Simulation summary

Within GGA-PBEsol, orthorhombic ordered Hf0.25Zr0.25Ti0.5Si (Pmmm) is found to have an E_form of -0.57 eV atom⁻¹.